At the DFT (r2SCAN) level, As3Ga4P (P-43m) shows a bulk modulus K of 76 GPa. According to DFT (r2SCAN), S4Zr3 (I4_132) has a total magnetic moment per atom of 0.0 μB/atom.